Within r2SCAN, CaCoGa2 (Cmcm, no. 63) is found to have a nearest neighbours (Co–Ga) of 2.44 Å and a nearest neighbours (Ca–Co) of 2.87 Å. Within r2SCAN, alpha-Na2MgPb (remark: metallic, and in good metals electrons carry most of the heat) is found to have a bulk over shear modulus of 1.24, a longitudinal sound speed of 3.44 km/s, a transverse sound speed of 2.15 km/s, a mean sound speed of 2.37 km/s, a Debye temperature of 231 K and a minimum lattice thermal conductivity of 0.46 W/(m K).